DFT results

formula  space group  case  theory  remark  interatomic separation r(Pb-N) for the 3 N atoms closest to Pb [Å]  Pb–N stretching force constant for the 3 nearest N neighbors [eV/Å²]  d(Pb–N) for the 4th nearest N atom [Å]  Pb–N stretching force constant for the 4th nearest N atom [eV/Å²]
β-Si3N4  P63/m  Pb on Si's site, neutral  HSE  its small supercell probably lowers the symmetry  2.03  17.1  2.05  15.3